DFT results

When free carriers (electrons) in Na2SnO3 (sodium metastannate) (space group #15) is calculated with HSE06 with spin–orbit coupling, the Seebeck coefficient (1e+18 cm⁻³ doping, 600 K) is -448 μV K⁻¹, the Seebeck coefficient (1e+19 cm⁻³ doping, 600 K) is -255 μV K⁻¹ and the Seebeck coefficient (1e+20 cm⁻³ doping, 600 K) is -95 μV K⁻¹.
When p-type carriers in BiLuO4 (space group #15) is calculated with r2SCAN with spin–orbit coupling (remark: The undoped crystal's own electrons and holes change the coefficient by 10 μV/K or more up to 10¹⁹ per cm³ at 900 K, and the second set's often at heavier doping and lower temperature too. Those values, of which some even have their sign reversed, hang on the gap, and on giving electrons and holes the same relaxation time. r2SCAN usually makes a gap too narrow. HSE06 gives these bands a gap of 2.07 eV), the Seebeck coefficient (1e+18 cm⁻³ doping, 600 K) is 786 μV K⁻¹, the Seebeck coefficient (1e+19 cm⁻³ doping, 600 K) is 590 μV K⁻¹, the Seebeck coefficient (1e+20 cm⁻³ doping, 600 K) is 393 μV K⁻¹ and the Seebeck coefficient (1e+21 cm⁻³ doping, 600 K) is 206 μV K⁻¹.
We ran HSE06 with spin–orbit coupling on electrons in CrN2 (space group P-6m2) and found that its Seebeck coefficient (1e+18 cm⁻³ doping, 600 K) is -317 μV K⁻¹, its Seebeck coefficient (1e+19 cm⁻³ doping, 600 K) is -401 μV K⁻¹, its Seebeck coefficient (1e+20 cm⁻³ doping, 600 K) is -218 μV K⁻¹ and its Seebeck coefficient (1e+21 cm⁻³ doping, 600 K) is -84 μV K⁻¹.
When free carriers (electrons) in NaIO2F2 (space group #63) is calculated with r2SCAN with spin–orbit coupling, the Seebeck coefficient (1e+18 cm⁻³ doping, 600 K) is -762 μV K⁻¹, the Seebeck coefficient (1e+19 cm⁻³ doping, 600 K) is -564 μV K⁻¹, the Seebeck coefficient (1e+20 cm⁻³ doping, 600 K) is -365 μV K⁻¹ and the Seebeck coefficient (1e+21 cm⁻³ doping, 600 K) is -169 μV K⁻¹.